Computed values

FeHBr₄ in Cc by r2SCAN+U+rVV10 shifted to the HSE06 gap => long-wavelength refractive index 1.96, high-frequency dielectric constant 3.83, index of refraction at 589 nm 2.11, long-wavelength Δn 0.178, birefringence at a wavelength of 589 nm 0.214, E_onset (direct absorption, α = 1/μm) 2.76 eV
Cs₃HTe in Pm-3m by r2SCAN+rVV10 shifted to the HSE06 gap => long-wavelength refractive index 2.01, high-frequency dielectric constant 4.05, index of refraction at 589 nm 2.14, ν_d 9.9, E_onset (direct absorption, α = 1/μm) 3.20 eV, calculated excess of the optical onset over the energy gap 0.02 eV